Q: What does r2SCAN meta-GGA give for tetragonal SbScTi in No. 129?
A: The formation enthalpy is -0.8 eV per atom.

Task: estimate the r²SCAN+rVV10 result for orthorhombic Sb2TeY3 in No. 71.
Answer: formation enthalpy -1.5 eV per atom

Task: estimate the r2SCAN meta-GGA result for tetragonal LaPd4Sb2 in No. 136.
Answer: formation enthalpy -0.8 eV per atom

Task: estimate the r2SCAN meta-GGA result for tetragonal V4Zn5 in No. 139.
Answer: formation enthalpy -0.1 eV per atom

Task: estimate the r²SCAN+rVV10 result for tetragonal In4SbSe3 in No. 139.
Answer: formation enthalpy -0.5 eV per atom

Q: What does r2SCAN meta-GGA give for hexagonal BaGeO9Si3 in No. 188?
A: The formation enthalpy is -2.9 eV per atom.

Task: estimate the r²SCAN+rVV10 result for tetragonal Bi3Dy4Te in No. 139.
Answer: formation enthalpy -1.3 eV per atom

Task: estimate the r²SCAN+rVV10 result for orthorhombic As4Se8Si in No. 21.
Answer: formation enthalpy -0.1 eV per atom

Task: estimate the r2SCAN meta-GGA result for FeCo5Ga4 in R-3m.
Answer: formation enthalpy -0.2 eV per atom

Q: What does HSE06 hybrid DFT give for cubic MnO4Sc2 in No. 227?
A: The formation enthalpy is -3.2 eV per atom.

Task: estimate the r²SCAN+U result for Cr4SnS8 in F-43m.
Answer: formation enthalpy -0.8 eV per atom

Q: What does r2SCAN meta-GGA give for Ga3SiCN3 in Pm?
A: The formation enthalpy is -0.5 eV per atom.

Q: What does HSE06 hybrid DFT give for cubic ordered Ga0.875Al0.125As in No. 216?
A: The formation enthalpy is -0.5 eV per atom.

Task: estimate the r2SCAN meta-GGA result for orthorhombic Ag2Ca6Mg in No. 71.
Answer: formation enthalpy -0.2 eV per atom

Q: What does HSE06 hybrid DFT give for orthorhombic La2O5Sn in No. 62?
A: The formation enthalpy is -2.9 eV per atom.

Task: estimate the r2SCAN meta-GGA result for orthorhombic CoCuN2Sr2 in No. 47.
Answer: formation enthalpy -0.6 eV per atom